{"compound": "GaP(110) surface without adsorbates", "system": "recoil ejection of P from the surface, phosphorus at a depth of 0.01 Å from the slab's highest atom, attached through 3 P–Ga bonds, recoiling perpendicularly outward, 0 K, 1.25 nm² cell", "method": "HSE06 on r2SCAN geometries", "remark": "not checked against measurements", "unrelaxed removal energy of neutral P (all atoms fixed) [eV]": 6.28}
{"compound": "clean Mo(110) surface after addition of 3.6 H/nm²", "system": "recoil ejection of Mo from the surface, kick along the outward normal to the Mo atom, which has 10 Mo-Mo and 1 Mo-H bonds to the surface and lies 1.07 Å below the highest atom, 0.84 nm² cell at 0 K", "method": "r2SCAN+rVV10 on r2SCAN geometries", "remark": "the same calculation in r2SCAN missed its lab check on differences between elements' cohesive energies", "unrelaxed removal energy of neutral Mo (all atoms fixed) [eV]": 7.89}
{"compound": "rearranged form of bare monoclinic HfO2(001)", "system": "recoil ejection of Hf from the surface, kick along the outward normal to the Hf atom, which has 5 Hf-O bonds to the surface and lies 0.92 Å below the highest atom, 1.06 nm² cell at 0 K", "method": "DFT (r2SCAN)", "remark": "not checked against measurements", "unrelaxed removal energy of neutral Hf (all atoms fixed) [eV]": 23.26}
{"compound": "bare α-Al2O3(0001)", "system": "recoil ejection of Al from the surface, aluminum at the very top of the slab, attached through 3 Al–O bonds, recoiling perpendicularly outward, 0 K, 1.37 nm² cell", "method": "DFT (r2SCAN)", "remark": "not checked against measurements", "unrelaxed removal energy of neutral Al (all atoms fixed) [eV]": 14.37}
{"compound": "(2×1)-reconstructed Si(100) surface with one H per dimer atom, to which 2.5 HCl per nm² are then added", "system": "recoil ejection of SiHCl2 from the surface, center-of-mass impulse on SiHCl2 along the outward normal, with its Si atom 1.08 Å below the highest atom and 1 Si-Si bond to the substrate, cell area 1.18 nm², T = 0 K", "method": "DFT (r2SCAN)", "remark": "this method missed its lab check on differences between elements' cohesive energies", "E_removal (neutral SiHCl2 to infinite separation, unrelaxed) [eV]": 2.90}
{"compound": "rearranged form of amorphous Si3N4 with NH2 and NH", "system": "recoil ejection of NH2 from the surface, kick along the outward normal to the group NH2 as a whole, which has 1 N-Si bond to the surface and whose N lies 0.75 Å below the highest atom, 1.16 nm² cell at 0 K", "method": "RPBE on r2SCAN geometries", "remark": "not checked against measurements; a learned potential made the glass", "E_removal (neutral NH2 to infinite separation, unrelaxed) [eV]": 4.64}
{"compound": "α-quartz SiO2(0001) with 9.7 geminal silanols per nm², then modified (OH replaced by F: 6.3 per nm²)", "system": "recoil ejection of SiF2 from the surface, kick along the outward normal to the group SiF2 as a whole, which has 2 Si-O bonds to the surface and whose Si lies 1.28 Å below the highest atom, 1.44 nm² cell at 0 K", "method": "PBEsol on r2SCAN geometries", "remark": "not checked against measurements", "E_removal (neutral SiF2 to infinite separation, unrelaxed) [eV]": 10.43}
{"compound": "initially bare TiN(100), then modified (N replaced by 2 O: 8.4 per nm²)", "system": "recoil ejection of O from the surface, oxygen at the very top of the slab, attached through 2 O–Ti bonds, recoiling perpendicularly outward, 0 K, 0.71 nm² cell", "method": "RPBE on r2SCAN geometries", "remark": "not checked against measurements", "unrelaxed removal energy of neutral O (all atoms fixed) [eV]": 8.78}
{"compound": "Si0.5Ge0.5(100)(2×1) with one H at each end of every dimer, after taking up 0.8 × 10¹⁴ HCl/cm²", "system": "recoil ejection of SiH2 from the surface, whole SiH2 group kicked along the outward surface normal, 2 Si–Si bonds to the surface, group's Si atom 1.84 Å below the topmost atom, 1.22 nm² cell, 0 K", "method": "PBEsol on r2SCAN geometries", "remark": "not checked against measurements", "E_removal (neutral SiH2 to infinite separation, unrelaxed) [eV]": 5.11}
{"compound": "clean W(110) surface after addition of 14.2 H/nm²", "system": "recoil ejection of W from the surface, kick along the outward normal to the W atom, which has 10 W-W and 3 W-H bonds to the surface and lies 1.10 Å below the highest atom, 0.85 nm² cell at 0 K", "method": "RPBE on r2SCAN geometries", "remark": "the same calculation in r2SCAN missed its lab check on differences between elements' cohesive energies; the free atom's calculated spin isn't the real one's", "unrelaxed removal energy of neutral W (all atoms fixed) [eV]": 9.33}
{"compound": "monolayer of MoS2, then modified (S replaced by O: 0.7 per nm²)", "system": "recoil ejection of O from the surface, oxygen at a depth of 0.54 Å from the slab's highest atom, attached through 3 O–Mo bonds, recoiling perpendicularly outward, 0 K, 1.40 nm² cell", "method": "r2SCAN+rVV10 on r2SCAN geometries", "remark": "not checked against measurements", "unrelaxed removal energy of neutral O (all atoms fixed) [eV]": 7.15}
{"compound": "initially bare Cu(110), then modified (added Cl: 8.4 per nm²)", "system": "recoil ejection of Cl from the surface, kick along the outward normal to the Cl atom, which has 2 Cl-Cu bonds to the surface and is outermost, 0.72 nm² cell at 0 K", "method": "DFT (r2SCAN)", "remark": "this method missed its lab check on differences between elements' cohesive energies", "unrelaxed removal energy of neutral Cl (all atoms fixed) [eV]": 3.50}